Calculated properties

Compound	Space group	Case	Functional	Electron affinity χ [eV]
Bi3AsTe3	P21/m	(010) surface, 8.6 Å film	LDA	4.78